First-principles data

compound & case & theory & remark & relative energy with respect to the wurtzite film [meV per formula unit] \\
\hline
Hf-doped layered hexagonal Al$_{0.75}$Sc$_{0.25}$N with charge-compensating cation vacancies (Hf on 6.25%, vacancies on 2.08% of cation sites), layers held flat & clamped to the wurtzite phase's (0001) plane at -1% biaxial strain, one quasi-random Al32Sc12Hf3N48 cell & LDA & not checked against measurements & 208.8 \\
Zn/Zr co-substituted AlN in the layered hexagonal phase, kept flat, with cation-site fractions of 16.7% and 16.7%, respectively & clamped to the wurtzite phase's (0001) plane at +2% biaxial strain, one quasi-random Al32Zn8Zr8N48 cell & GGA-PBEsol & not checked against measurements & 167.2 \\